Crystal & Functional & Rh-C bond length in the transition state (breaking bond) [Å] & Magnitude of the TS imaginary frequency with the slab atoms held fixed [cm⁻¹] & ΔZPE‡ (forward) [eV] \\
\hline
reaction RhO(EtCp)* → RhO* + (EtCp)* on Rh(211) & rev-vdW-DF2 & 3.50 & 52 & 0.00 \\